r2SCAN+rVV10 run on Mg2BaI6 in P-31m finished: atomic volume = 40.7 Å³/atom
r2SCAN run on BaTh3Cu2Ge4 in R-3m finished: ΔH_f = -0.73 eV/atom
r2SCAN run on L21 GaNi2Sc(331) slab, non-spin-polarized finished: surface energy per unit area = 1.68 J/m²
r2SCAN run on Ga3RuHf in Pm-3m finished: mass density = 10.19 g cm⁻³, E_compound − E_competing phases = 58 meV/atom, cohesive energy = 4.71 eV/atom, DOS at the Fermi level = 0.42 per eV per atom